| Compound | Space group | Case | Functional | Remark | Result | expt. |
|---|---|---|---|---|---|---|
| RbBiF$_4$ | R$\bar{3}$m, #166 | - | PBEsol | - | lowest q = 0 optical phonon frequency ν$_{opt}$ (minus sign if imaginary) 47.93 cm-1 | - |
| VO2 | Fm-3m | at 6 GPa | PBE | - | computed VBM–CBM gap 0.00 eV | VO2 (phase not stated) at ambient pressure: band gap 0.6 eV (insulating phase) |
| Ge$_2$Ga$_2$Te$_5$ | P$\bar{3}$m1, #164 | - | LDA | - | atomic volume 25.8 A^3/atom | - |
| BaTiTe$_2$H$_2$ | Pmm2, #25 | biaxial ε$_∥$ = +2.25%, (100) plane | PBE | - | longest H–X distance (X = first-shell neighbor) 2.045 Å; ε$_⊥$ (normal to the (100) plane) -1.039 % | - |
| GaSbO$_4$ | P3$_1$21, #152 | - | SevenNet-l3i5 (machine-learned potential) | - | bulk modulus B$_0$ 22 GPa | - |
| MnMg$_2$In | Fm$\bar{3}$m, #225 | - | PW91 | - | formation energy from the elements 0.16 eV/atom | - |
| Ba$_2$LaIrO$_6$ | R$\bar{3}$, #148 | biaxial ε$_∥$ = +1.2%, (0001) plane | PBE | - | lattice parameter a 6.208 Å; length of lattice vector c 14.62 Å; crystal density 7.165 g/cm^3; mean nearest-neighbour distance 2.204 Å; distance from oxygen to the closest atom in its first coordination shell 1.994 Å; longest O–X distance (X = first-shell neighbor) 1.994 Å | - |
| beta-NiAl | - | +1% uniaxial deformation along [111] | EAM (force field) | without LO-TO splitting | ω$_{max}$(Γ) 275 cm-1 | - |
| LaBiAl$_2$O$_6$ | P$\bar{3}$m1, #164 | - | MACE-MPA-0+D3(BJ) (machine-learned potential) | - | formation energy from the elements -2.73 eV/atom | - |
| In2GaSb3 | P-3m1 | - | PBE | - | formation energy from the elements 0.04 eV/atom | - |
| ordered In0.5Ga0.5AlO3 | R3 | -2% biaxial strain in the (10-10) plane | MACE-MPA-0 (machine-learned potential) | - | atomic volume 9.8 A^3/atom | - |
| In$_3$AlAs$_4$ | Pm, #6 | - | PBE | - | atomic volume 28.0 A^3/atom | - |
| SnHf2SiO8 | P2 | - | MS2 | - | atomic volume 10.8 A^3/atom | - |
| Fe3Co3Zn2C2 | P4mm | +2% biaxial strain in the (001) plane, other dimensions held | PBEsol | - | net magnetization 0.53 μ_B/atom | - |
| BaFe$_2$HfO$_6$ | R32, #155 | - | r²SCAN | - | formation energy from the elements -2.38 eV/atom | - |
| fluorite-type ScH$_2$ | Fm$\bar{3}$m, #225 | biaxial ε$_∥$ = +2%, (001) plane | PET-OMAD-S (machine-learned potential) | without LO-TO splitting | ω$_{max}$(Γ) 1168 cm-1 | - |
| Mg$_2$Cu | Fddd, #70 | -2% uniaxial deformation along [010] | PBEsol | - | DOS near E$_F$ (about ±0.4 eV) 0.323 states/eV per atom; energy relative to the unstrained structure 2.005 meV per atom; uniaxial stress (tension positive) -1.818 GPa | - |
| hexagonal close-packed K | - | - | LDA | - | DOS near E$_F$ (about ±0.2 eV) 0.742 states/eV per atom; average v$_F$ 7.793 10⁵ m/s | - |
| ZrSe$_2$ | P$\bar{3}$m1, #164 | -1% uniaxial deformation along [1$\bar{1}$00] | PBE+D3(BJ) | - | lowest q = 0 optical phonon frequency ν$_{opt}$ (minus sign if imaginary) 99.39 cm-1 | - |
| LiMgGa2 | P2/m | - | SCAN | - | DOS near E$_F$ (about ±0.4 eV) 0.297 states/eV per atom | - |
| MgZnSn2O6 | R3 | at 4 GPa | PBEsol | without LO-TO splitting | ω$_{max}$(Γ) 631 cm-1 | - |
| NaBiTi$_2$O$_6$ | R3, #146 | - | PBEsol | - | atomic volume 11.6 A^3/atom | - |
| InGaAs$_2$ | P3m1, #156 | biaxial ε$_∥$ = +1.5%, (11$\bar{2}$0) plane | PBEsol | - | atomic volume 26.0 A^3/atom | - |
| SnSe$_2$ | - | 2D form, both in-plane lattice constants changed by +0.5% | RPBE | - | valence band maximum below the vacuum level 5.84 eV | - |